Simulation summary

HSE06 hybrid DFT gives Zr4CdSiC2 (P-6m2) a theoretical band gap E_g of 0.00 eV.
GLLB-SC gives CaSe2 (I4/mcm) a theoretical band gap E_g of 1.21 eV.